First-principles data

HSE06 predicts that H substituting for O in UO2 [Fm-3m] (1 in 16) (remark: doubtful: it includes the strain energy of another functional's geometry) has an energy of substitution of -1.22 eV. HSE06 predicts that the (0001) NiGeO3 surface [R-3] (film 9.1 angstroms in thickness) has a max. atomic spin moment ms of 1.743 μB. r2SCANh predicts that HfZr3O8 [Pm] has a median optical excitation energy of 9.507 eV. HSE06 gives the (010) ZrSc5Sb6 surface [C2/m] (film 12.3 angstroms in thickness) a computed bandgap of 0.00 eV. HSE03 predicts that a neutral Ru vacancy (site 2 of 3) in CoRu3Y2Si4 [P-4m2] (30-site supercell) has an electronic density of states near the Fermi level (within about 0.4 eV) of 0.377 states/eV per atom. PBEsol gives a neutral H interstitial in Zr6B2CS3 [P-1] (36-atom cell, from the pure elements) an energy of formation of 0.09 eV. HSE12s predicts that the (001) monazite-type strontium selenate surface (film 3.5 angstroms in thickness) has an ionisation energy of 8.69 eV. r²SCAN predicts that the (10-10) RuY6Sb2 surface [P-62m] (film 14.1 angstroms in thickness) has an E_vac − EF of 3.00 eV. PBEsol gives ScCu3Ag2 [R3m] an average volume per atom of 14.7 A^3/atom. LDA+U gives Nb substituting for Zn (site 2 of 2) in Zn3V2O8 [Cmce] (1 in 6) a total magnetic moment per cell of 3 μB and a max. atomic spin moment ms of 0.857 μB. HSE06+D3 predicts that a sheet of ScInS3 [Cmc21] (2 layers) has a computed minimum direct band gap of 3.056 eV. r²SCAN predicts that Ge on the Ga site in gallium vanadate (GaVO4) [Cmcm] (1 in every 6 substituted) has a total magnetic moment per cell of 1 μB and a max. atomic spin moment ms of 0.254 μB. HSE06 predicts that Al2In2AsSb3 [P1] has a computed minimum direct band gap of 0.773 eV. PBEsol gives ZnCaSr4 [P4/mmm] (remark: without LO-TO splitting) a maximum zone-center phonon frequency (no LO-TO splitting) of 126 1/cm. HSE06 gives the (11-20) Mg2SeTe surface [R-3m] (film 6.0 angstroms in thickness) a computed bandgap of 0.62 eV. r²SCAN gives In substituting for Tl in Ba2TlNbO6 [I4/m] (1 in 4) a length of lattice vector a of 5.924 Å, a cell parameter along the c axis of 8.437 Å, a doped-site bond distance d_avg, averaged over the 6 nearest neighbours of 2.184 Å and a volume change per atom of -1.032 %. HISS gives a neutral W-on-Se antisite (site 5 of 6) in W3TaS2Se6 [Pm] (24-site supercell) an electronic density of states near the Fermi level (within about 0.4 eV) of 0.289 states/eV per atom. MACE-MPA-0 (machine-learned potential) predicts that Pt on the Pd site (6-fold site) in Zn4Pd13La6 [Im-3m] (1 in every 26 substituted) has an energy of substitution of -0.75 eV. r2SCAN+rVV10 predicts that Sc on the vanadium site in indium vanadate-III (1 in every 6 substituted) has a total magnetic moment per cell of 2 μB and a max. atomic spin moment ms of 0.824 μB. r²SCAN gives the (110) Au4TiMg surface [P4/mmm] (film 7.2 angstroms in thickness) an average distance from each atom to its closest neighbor of 2.761 Å, a film thickness measured between the outermost atomic centers of 5.049 Å and a separation of the closest pair of atoms of 2.715 Å. HSE06 gives calcium tungstate (CaWO4) [C2/c] a computed largest spacing between adjacent energy levels near the Fermi level of 5.641 eV and a computed E_gap (HOMO-LUMO) of 5.641 eV. SCAN+rVV10 gives an atomically thin sheet of CaPS3 [R-3] (1-layer-thick film) (remark: doubtful: it includes the strain energy of another functional's geometry) a ΔHf of -1.21 eV/atom. PBEsol predicts that ZnMg3Cu4Au [Fmm2] has an electronic density of states near the Fermi level (within about 0.4 eV) of 0.293 states/eV per atom and an energy relative to the composition-weighted average of AuCu4Zn4 and AuCu4Mg4 in their I4/mmm forms of -9.784 meV per atom. PBEsol gives NbV3Cr2Co2 [I4mm] a total magnetic moment per atom of 0.21 μ_B/atom.